Simulation summary

- clean monoclinic WO3(001), ordered monolayer of the carboxylic acid C13H10O2 (R-COOH → RCOO* + H*, R = biphenyl-4-yl, H* on a surface anion), Γ = 1.84 molecules nm⁻², 1/cell: rev-vdW-DF2 (remark: this kind of calculation missed its lab check; such tilts were far too large; protons moved, so the layer isn't quite the equation's product) tilt of the tails from the surface normal 69 degrees
- clean monoclinic HfO2(-111), ordered monolayer of the carboxylic acid C13H23F3O2 (R-COOH → RCOO* + H*, R = 12,12,12-trifluorododecyl, H* on a surface anion), Γ = 2.29 molecules nm⁻², 1/cell: rev-vdW-DF2 (remark: this kind of calculation missed its lab check; such tilts were far too large) tilt of the tails from the surface normal 66 degrees